Calculated properties

CrFe5Al2 [I4/mmm] was studied in PET-OMat-S (machine-learned potential), where its GH equals 105.4 GPa, its VRH Young's modulus equals 260.6 GPa, its elastic stiffness c11 equals 335.4 GPa, its elastic stiffness c12 equals 41.00 GPa, its elastic stiffness c13 equals 120.7 GPa and its elastic stiffness c33 equals 243.9 GPa. rhombohedral Al₂In₂ScN₅ [R3m] was studied in PET-OMat-S (machine-learned potential), where its GH equals 61.97 GPa, its VRH Young's modulus equals 162.5 GPa, its elastic stiffness c11 equals 239.5 GPa, its elastic stiffness c12 equals 94.78 GPa, its elastic stiffness c13 equals 80.58 GPa and its elastic stiffness c33 equals 306.6 GPa. hexagonal Ni₃CaSi₂ [P6/mmm] was studied in SevenNet-l3i5 (machine-learned potential), where its GH equals 66.33 GPa, its VRH Young's modulus equals 169.5 GPa, its elastic stiffness c11 equals 187.5 GPa, its elastic stiffness c12 equals 69.12 GPa, its elastic stiffness c13 equals 100.1 GPa and its elastic stiffness c33 equals 255.4 GPa. hexagonal AuCaAs [P6̄m2] was studied in PET-OMAD-S (machine-learned potential), where its GH equals 28.43 GPa, its VRH Young's modulus equals 74.57 GPa, its elastic stiffness c11 equals 149.2 GPa, its elastic stiffness c12 equals 80.31 GPa, its elastic stiffness c13 equals 30.71 GPa and its elastic stiffness c33 equals 73.59 GPa. Within GGA-PBEsol, tetragonal CdAl₂O₄ (cadmium aluminate) [P4̄2m] is found to have a GH of 37.51 GPa, a VRH Young's modulus of 101.0 GPa, an elastic stiffness c11 of 135.5 GPa, an elastic stiffness c12 of 110.1 GPa and an elastic stiffness c13 of 79.84 GPa. monoclinic InAl₇As₇Bi [Cm] was studied in PET-OMat-S (machine-learned potential), where its GH equals 34.87 GPa, its VRH Young's modulus equals 87.67 GPa, its Poisson's ratio (Hill) equals 0.257, its longitudinal acoustic velocity (polycrystalline average) equals 5.004 km/s, its shear sound speed (polycrystalline) equals 2.861 km/s and its θD^el equals 322.5 K. Within Stillinger-Weber (force field), trigonal Zn₃Cd₃SeTe₅ [P3m1] is found to have a GH of 22.03 GPa, a VRH Young's modulus of 57.71 GPa, an elastic stiffness c11 of 81.48 GPa, an elastic stiffness c12 of 37.22 GPa, an elastic stiffness c13 of 33.15 GPa and an elastic stiffness c33 of 85.64 GPa. TlSbF6 [R-3m] (started as C2/m) was studied in PET-MAD-S 1.6 (machine-learned potential), where its GH equals 9.06 GPa, its VRH Young's modulus equals 23.57 GPa, its elastic stiffness c11 equals 40.52 GPa, its elastic stiffness c12 equals 16.77 GPa, its elastic stiffness c13 equals 7.57 GPa and its elastic stiffness c33 equals 35.29 GPa.